Computed values

BiLa2O5 (C2) by r2SCAN -> energy spacing of the two uppermost valence bands 0.13 eV
NaCmI4 (P-1) by r2SCAN+rVV10 -> Cm-site μ_spin magnitude (incl. SO coupling) 6.67 μ_B
C6H38B2MgN18 (R-3) by r2SCAN + SOC -> energy separation of the spin-split valence bands 0.00 meV, spin-splitting coefficient αVB 0.00 eV Å, spin-orbit-induced spin splitting in the conduction band 0.00 meV, spin-splitting parameter α of the conduction band 0.00 eV Å
C4H18CaCl2O8 (C2/c) by r2SCAN+rVV10 -> shear modulus of elasticity 9.1 GPa, Young's modulus (Y) 24.0 GPa, Poisson's ratio 0.32, calculated density 1.70 g cm⁻³, modulus of hydrostatic compression 19.9 GPa, elastic anisotropy index Aᵁ 1.6
AgAuCaSc (P4mm) by r2SCAN -> Bader partial charge averaged over Ca sites 1.35 e, Bader partial charge averaged over Sc sites 1.60 e, Bader partial charge averaged over Ag sites -1.29 e, Bader partial charge averaged over Au sites -1.66 e
Tm2Fe3Si5 (P4/mnc) by r2SCAN -> average Bader volume per Tm atom 14.0 Å^3, average Bader volume per Fe atom 12.6 Å^3, average Bader volume per Si atom 15.2 Å^3
Cl6Rb2Th (P21/c) by r2SCAN+rVV10 -> NN Th–Cl separation 2.68 angstrom, NN Rb–Cl separation 3.30 angstrom
thallium manganese trichloride (Pnma) by r2SCAN+U shifted to the HSE06 gap -> photon energy at which the direct absorption coefficient reaches 1 μm⁻¹ 5.39 eV, theoretical optical absorption onset relative to Eg 0.14 eV, photon energy at which the direct absorption coefficient reaches 10 μm⁻¹ 5.57 eV, direct contribution to the absorption coefficient at 589 nm 0.00 per μm, maximum theoretical PV efficiency for a 0.5-micrometer-thick absorber (direct absorption only) 0.0 %
Ir2NiRu2 (C2/c), 99Ru Mössbauer resonance by r2SCAN -> Ru IS vs. Ru metal -0.08 mm/s, quadrupole coupling eQV_zz at the Ru site -0.15 mm/s, main component Vzz of the EFG tensor at Ru -1.90 ×10²¹ V/m², electric field gradient asymmetry η at the ruthenium nucleus 0.21
NNi2W3 (P4132) by r2SCAN -> Bader partial charge averaged over W sites 0.80 e, Bader partial charge averaged over Ni sites -0.38 e, Bader partial charge averaged over N sites -1.65 e
AlNbY (P4/nmm) by r2SCAN -> electron occupation of the 4d subshell per yttrium atom 1.9, Y 4d-band center vs. EF (occupied states) -1.43 eV, electron occupation of the 4d subshell per niobium atom 4.3, Nb 4d-band center vs. EF (occupied states) -1.45 eV, electron occupation of the 3p subshell per aluminum atom 2.4, Al 3p-band center vs. EF (occupied states) -1.65 eV
Al2Ca3Pd7 (R-3m) by r2SCAN -> colour parameter L* 81, CIELAB a* 2, CIELAB b* (+ yellow, − blue) 5, metric chroma C*ab 5
Cr3Mn2NaS8 (R3m) by HSE06 -> theoretical Eg^dir 1.13 eV
C8H8O5 (P-1) by r2SCAN+rVV10 -> Bader partial charge averaged over C sites 0.59 e, Bader partial charge averaged over H sites 0.16 e, Bader partial charge averaged over O sites -1.20 e
Ca2CeVO6 (P21/c) by r2SCAN+U -> main component Vzz of the EFG tensor at Ca -2.28 ×10²¹ V/m², electric field gradient asymmetry η at the calcium nucleus 0.35, absolute value of the nuclear quadrupole coupling constant of calcium 2.25 MHz, Ca NQR frequency ν_NQR (highest line) 0.477 MHz, main component Vzz of the EFG tensor at V 5.06 ×10²¹ V/m², electric field gradient asymmetry η at the vanadium nucleus 0.44
Ca4InSi3 (Pmm2) by r2SCAN -> partial DOS of Ca 3d states at EF per eV and Ca atom 0.17, partial DOS of In 5s states at EF per eV and In atom 0.008, partial DOS of In 5p states at EF per eV and In atom 0.28, partial DOS of Si 3p states at EF per eV and Si atom 0.12
Mn2Pd3Au4 (C2/m) by r2SCAN -> density of electronic states at εF 0.30 per eV per atom
As4NiRu (P2/m) by r2SCAN -> volume magnetization μ0M 0.045 T, electron spin polarisation at εF 42 %
Li3Sn4Zn2 (P63/mmc) by r2SCAN -> unscreened Drude plasma frequency ħω_p 3.24 eV, lowest bare plasma energy over all polarisations 2.61 eV, lowest plasmon frequency 13.00 eV, solar absorptance αs (opaque) 51 %, visible light transmission (VLT) through a 10 nm film 19 %, bandwidth of hyperbolic dispersion 0.00 eV
AlCu2Ni4 (P21/m) by r2SCAN -> density of electronic states at εF 0.73 per eV per atom
BiPd6Sb (Pmma), 121Sb Mössbauer resonance by r2SCAN -> δIS (Sb, rel. to InSb) 1.10 mm/s, quadrupole coupling eQV_zz at the Sb site 0.33 mm/s
Cl6Rb3Tl (P21/c) by r2SCAN+rVV10 -> m*h,∥c 2.3 m0, hole eff. mass (b direction) 5.2 m0, hole effective mass perpendicular to the bc plane 14 m0
Ag4CaMg2Zn (R-3m) by r2SCAN -> interband part of Im ε(ω) at a photon energy of 0.5 eV 93, interband part of Im ε(ω) at a photon energy of 0.75 eV 49, interband part of Im ε(ω) at a photon energy of 1 eV 28, interband part of Im ε(ω) at a photon energy of 1.25 eV 17, interband part of Im ε(ω) at a photon energy of 1.5 eV 13, interband part of Im ε(ω) at a photon energy of 2 eV 9.2
Mg7In2Al2 (C2/m) by r2SCAN -> average Bader volume per Mg atom 10.7 Å^3, average Bader volume per In atom 47.4 Å^3, average Bader volume per Al atom 36.6 Å^3